Q: What does r²SCAN give for the Σ13 (510)[001] symmetric tilt grain boundary in fluorite NiSi2 (remark: not checked against measurements; a lower structure may exist)?
A: The interfacial energy of the grain boundary is 1.036 J/m² and the area-normalized excess volume is 0.30 Å.

Task: estimate the PBEsol result for the (311) twin boundary in rutile TiO2 (remark: not checked against measurements; may depend on the cell's size).
Answer: specific grain boundary energy 0.386 J/m²

Q: What does RPBE give for the Σ55 (756)[11-2] symmetric tilt grain boundary in bcc Ta (remark: the same calculation in r2SCAN missed its lab check)?
A: The specific grain boundary energy is 1.360 J/m².

Q: What does r²SCAN give for the Σ31 (7-32)[11-2] symmetric tilt grain boundary in CsCl-type IrAl (remark: not checked against measurements)?
A: The interfacial energy of the grain boundary is 1.571 J/m² and the area-normalized excess volume is 0.50 Å.

Q: What does RPBE give for the Σ85 (760)[001] symmetric tilt grain boundary in fcc Al (remark: the same calculation in r2SCAN missed its lab check; may depend on the cell's size)?
A: The specific grain boundary energy is 0.284 J/m².

Q: What does r²SCAN give for a (11-25) twin in TaN (WC prototype) (remark: not checked against measurements)?
A: The specific grain boundary energy is 3.011 J/m² and the BFV (boundary free volume per unit area) is 0.39 Å.

Task: estimate the RPBE result for the Σ41 (540)[001] symmetric tilt grain boundary in fcc Au (remark: the same calculation in r2SCAN missed its lab check; may depend on the cell's size; sensitive to the k-points).
Answer: specific grain boundary energy 0.211 J/m²

Task: estimate the r²SCAN result for the asymmetric 50.1° grain boundary (2 -3 0)/(-2 8 -7) (Σ39) in fcc Rh (remark: not checked against measurements).
Answer: interfacial energy of the grain boundary 1.57 J/m²

Q: What does PBEsol give for the asymmetric 46.8° grain boundary (1 -12 8)/(14 -3 2) (Σ19) in CsCl-type NiAl (remark: not checked against measurements)?
A: The interfacial energy of the grain boundary is 1.3 J/m².

Q: What does PBEsol give for the Σ21 (4-21)[11-2] symmetric tilt grain boundary in fcc Ir (remark: the same calculation in r2SCAN missed its lab check)?
A: The specific grain boundary energy is 1.926 J/m².

Task: estimate the PBEsol result for the [1-10]-axis Σ3 (552)/(112) asymmetric tilt CSL boundary in Nb (bcc) (remark: the same calculation in r2SCAN missed its lab check).
Answer: specific grain boundary energy 1.318 J/m²

Task: estimate the PBEsol result for the asymmetric (1 -2 4)/(-1 0 1) GB (θ = 78°) in TiSi with the FeB structure (remark: not checked against measurements; a lower structure may exist).
Answer: interfacial energy of the grain boundary 1.5 J/m²

Task: estimate the PBEsol result for the Σ59 (3 3 10)[1-10] symmetric tilt grain boundary in bcc W (remark: the same calculation in r2SCAN missed its lab check).
Answer: specific grain boundary energy 2.672 J/m²

Task: estimate the HSE06 result for the Σ3 (55-1)/(117) asymmetric tilt boundary with a [1-10] tilt axis in diamond-structured Si (remark: not checked against measurements; may depend on the cell's size).
Answer: specific grain boundary energy 0.543 J/m²

Q: What does r²SCAN give for the (-201) twin boundary in the monoclinic phase of HfO2 (remark: not checked against measurements)?
A: The specific grain boundary energy is 1.540 J/m² and the BFV (boundary free volume per unit area) is 0.60 Å.

Q: What does r²SCAN give for the (334) symmetric tilt boundary with tilt axis [1-10] in C11b WSi2 (remark: not checked against measurements)?
A: The interfacial energy of the grain boundary is 2.135 J/m² and the area-normalized excess volume is 0.42 Å.

Q: What does PBEsol give for hcp-Os symmetric tilt GB, GB plane (10-11), tilt axis [1-210] (remark: the same calculation in r2SCAN missed its lab check)?
A: The specific grain boundary energy is 0.789 J/m².

Q: What does RPBE give for the Σ7 (111) twist grain boundary in fluorite CoSi2 (remark: not checked against measurements; may include another fault beside the boundary; a lower structure may exist)?
A: The specific grain boundary energy is 0.973 J/m².

Q: What does RPBE give for the Σ41 (540)[001] symmetric tilt grain boundary in CsCl-type RhAl (remark: not checked against measurements; a lower structure may exist)?
A: The specific grain boundary energy is 1.137 J/m².

Q: What does r²SCAN give for the (50-52) twin boundary in WC-type WC (remark: not checked against measurements)?
A: The interfacial energy of the grain boundary is 3.599 J/m² and the area-normalized excess volume is 0.16 Å.

Q: What does RPBE give for the Σ51 (551)[1-10] symmetric tilt grain boundary in CsCl-type RuAl (remark: not checked against measurements; may depend on the cell's size)?
A: The specific grain boundary energy is 1.482 J/m².

Q: What does r²SCAN give for the asymmetric 60° (1 2 0)/(-1 5 0) boundary in a C54-type TiSi2 bicrystal (with c the longest axis and a the shortest) (remark: not checked against measurements)?
A: The interfacial energy of the grain boundary is 0.94 J/m².

Task: estimate the PBEsol result for the Σ7 (111) twist grain boundary in fcc Cu (remark: the same calculation in r2SCAN missed its lab check).
Answer: specific grain boundary energy 0.423 J/m²

Task: estimate the RPBE result for a (122) twin in NiSi (MnP prototype) (remark: not checked against measurements).
Answer: specific grain boundary energy 0.869 J/m²